Compound & Space group & System & Method & Mean outward shift of the defect site's first shell of neighbours [Å] & Largest shift of a host atom [Å] \\
\hline
Ge₂SSe & Cm & neutral S antisite on the Se site (site 2 of 4), 48-atom cell & PBEsol & -0.049 & 0.086 \\
K₂BaMo₂O₈ & R-3m & neutral vacancy on the O sublattice (2-fold site), 26-atom cell & r2SCAN & 0.230 & 0.230 \\